{"formula": "Ga2PBi", "sg": "P-4m2", "case": "on the lattice of Ga2PSb", "xc": "LC-ωPBE", "theoretical Eg [eV]": 4.49}
{"formula": "Ti2Rh", "sg": "Fd-3m", "xc": "PBEsol", "theoretical Eg [eV]": 0.00, "observed": "Ti2Rh (phase not stated): band gap 0 eV (a metal, no gap)"}
{"formula": "Zr3Mn3Co3Si2Ge", "sg": "Imm2", "xc": "HSE06", "theoretical Eg [eV]": 1.39}
{"formula": "CsCdClBr2", "sg": "P21/m", "xc": "HSE06", "theoretical Eg [eV]": 4.35}